DFT results

When Ni10Zn3Si3 (Amm2) (+1.5% biaxial strain in the (010) plane) is calculated with GGA-PBEsol, the maximum distance from Ni to its first-shell neighbors is 2.752 angstrom and the perpendicular strain ε⊥ along the (010) normal is -2.234 %. We ran GGA-PBEsol on TaNbNi2Al4 (Cm) (+2.25% biaxial strain in the (001) plane) and found that its maximum distance from Ni to its first-shell neighbors is 2.939 angstrom and its perpendicular strain ε⊥ along the (001) normal is -2.997 %.